Q: What does GFN1-xTB (tight binding) give for 27R-SiC (+1.2% biaxial strain in the (0001) plane)?
A: The hole effective mass mh* harmonically averaged over directions is 0.743 mₑ.
Measurements on unstrained SiC (4H, P63mc) find a hole mass of 1 m_e (300 K).